DFT results

Task: estimate the r2SCAN meta-GGA result for Mg on Sc's site in cubic Sc2O3 (Ia-3) (in its lowest form at each charge) (remark: not checked against measurements).
Answer: lowest principal value of the elastic dipole (positive if it expands the crystal) (charge -1, Fermi level at the valence band top) -1.5 eV, middle principal value of the elastic dipole (positive if it expands the crystal) (charge -1, Fermi level at the valence band top) -1.5 eV and highest principal value of the elastic dipole (positive if it expands the crystal) (charge -1, Fermi level at the valence band top) -0.6 eV